Computed values

adsorbate-free Ir(111), surface Ir atom (bonded to 9 Ir, and to O of the adsorbate; 0.1 Å above the adsorbate-free surface's top heavy atom) beside intact adsorbed tBuOH, coverage 0.98 per nm² by r²SCAN on r²SCAN+rVV10 geometries → Ir Bader charge (ground state) 0.12 e, final-state partial charge on Ir from Bader analysis, including the charge of the core hole -0.04 e
RhSi in Pnma, Ir on Rh's site by DFT-r2SCAN → QTAIM atomic charge q(Ir) -1.38 e, μ(Ir) 0 μB, V_rel 0.6 Å^3, d_min(Ir-Si) 2.42 Å, d_min(Ir-Rh) 2.84 Å